Calculated properties

Calculations on gaseous TaO(OMe) (name: methoxooxotantalum) with CCSD(T)//ωB97X-D3(BJ) (remark: not checked against measurements) yield a vertical ionization energy of 7.42 eV, an adiabatic ionization energy (AIE) of 7.34 eV, an EA_vert of 0.78 eV, an adiabatic EA of 1.04 eV and a vertical detachment energy of the anion of 1.41 eV.
With PBE0-D3(BJ)//ωB97X-D3(BJ), we obtain for gaseous Ga(O2CH)2 (name: bis(formato)gallium) (remark: not checked against measurements) a vertical ionization energy of 8.64 eV, an adiabatic ionization energy (AIE) of 7.13 eV, an EA_vert of 1.47 eV, an adiabatic electron affinity including structural rearrangement of the anion of 2.58 eV and a vertical detachment energy of the isomerized anion of 3.59 eV.
Calculations on gaseous CHF2CN (name: difluoroacetonitrile) with PBE0-D3(BJ)//ωB97X-D3(BJ) yield a vertical ionization energy of 13.37 eV and an adiabatic ionization energy (AIE) of 12.77 eV.
Calculations on gaseous NiF(OH) (name: fluoro(hydroxo)nickel) with CCSD(T)//ωB97X-D3(BJ) (remark: not checked against measurements) yield a vertical ionization energy of 11.38 eV, an adiabatic ionization energy (AIE) of 11.19 eV, an EA_vert of 1.83 eV, an adiabatic EA of 1.98 eV and a vertical detachment energy of the anion of 2.25 eV.
Calculations on gaseous Mo(CO)(CNMe) (name: carbonyl(methyl isocyanide)molybdenum) with r2SCAN-D4//ωB97X-D3(BJ) (remark: a ground state's spin is unsure) yield a vertical ionization energy of 6.62 eV.
With ωB97M-V//ωB97X-D3(BJ), we obtain for gaseous Zr(NHMe)(OMe)3 (name: trimethoxo(methylamido)zirconium) (remark: not checked against measurements) a vertical ionization energy of 8.20 eV and an adiabatic ionization energy (AIE) of 7.52 eV.
With CCSD(T)//ωB97X-D3(BJ), we obtain for gaseous SeHMe (name: hydrido(methyl)selenium) a vertical ionization energy of 9.01 eV.
Calculations on gaseous SeMe2 (name: dimethylselenium) with CCSD(T)//ωB97X-D3(BJ) yield a vertical ionization energy of 8.37 eV.
With r2SCAN-D4//ωB97X-D3(BJ), we obtain for gaseous CH2FCHF (name: 1,2-difluoroethyl radical) (remark: not checked against measurements) a vertical ionization energy of 9.59 eV, an EA_vert of 0.10 eV, an adiabatic electron affinity EA_ad (anion fragments into a weakly bound complex) of 1.90 eV and an E(neutral) − E(anion) at the optimised anion geometry (weakly bound fragments) of 3.92 eV.
Calculations on gaseous TaClBr2 (name: dibromochlorotantalum) with ωB97M-V//ωB97X-D3(BJ) (remark: not checked against measurements; a ground state's spin is unsure) yield a vertical ionization energy of 7.67 eV, an adiabatic ionization energy (AIE) of 7.40 eV, an EA_vert of 1.39 eV and an adiabatic EA of 1.61 eV.
Calculations on gaseous Al(dmae) (name: (2-dimethylaminoethoxo)aluminium) with B2GP-PLYP-D3(BJ)//ωB97X-D3(BJ) (remark: not checked against measurements) yield a vertical ionization energy of 7.07 eV and an adiabatic ionization energy (AIE) of 6.68 eV.
Calculations on gaseous Ta(vinyl)Cl4 (name: tetrachloro(vinyl)tantalum) with ωB97M-V//ωB97X-D3(BJ) (remark: not checked against measurements) yield a vertical ionization energy of 10.37 eV, an adiabatic ionization potential with rearrangement of the cation of 8.83 eV, an EA_vert of 2.10 eV, an adiabatic EA of 2.41 eV and a vertical detachment energy of the anion of 2.65 eV.